| Crystal | Space group | System | Method | Remark | E_surf [J/m2] |
|---|---|---|---|---|---|
| Cs2LaF5 | Cmcm | (111) surface, another cut | r²SCAN | - | 0.26 |
| Ba3 Hf2 O12 Re2 Sr1 | No. 224 | (100) facet | r²SCAN | may be polar | 1.35 |
| B1 Co1 Ni1 | No. 62 | (001) facet | r²SCAN | - | 2.46 |
| Au1 Rb1 | No. 194 | (20-23) facet | r²SCAN | perhaps lowered by a distortion | 0.07 |
| O5 Ti1 Tl2 | No. 62 | (012) facet | r²SCAN | - | 0.94 |
| ScSnO2 | R-3m | (0001) surface | r²SCAN | - | 0.44 |
| δ1-MoN | - | (0001) facet | r²SCAN | - | 1.59 |
| Fe1 Lu1 Si2 | No. 63 | (061) facet | r²SCAN | - | 1.23 |
| Heusler Ni2VGa | - | (331) facet, no spin | r²SCAN | - | 2.09 |
| Cu1 La1 O6 Re2 | No. 155 | (01-12) facet | r²SCAN | - | 1.16 |
| PbFCl-type PrOCl | No. 129 | (001) facet | r²SCAN+rVV10 | - | 0.42 |
| WGe2 | I4/mmm | (110) surface | r²SCAN | - | 1.85 |